Calculated properties

SOGGA run on Ag5F6 in C2/m, neutral Ag vacancy (site 2 of 3), 33-atom cell, Ag-rich (remark: doubtful: it includes the strain energy of another functional's geometry) finished: defect formation energy = 0.17 eV